Crystal & Space group & System & Method & Remark & Computed gap between the highest occupied and lowest unoccupied levels [eV] \\
\hline
MnCr$_2$S$_4$ & I4$_1$/amd & In substitutional on Mn, site fraction 1/4 & LDA & doubtful: the moment doesn't fit the electron count, so bands are partly filled on this k-mesh & 0.000 \\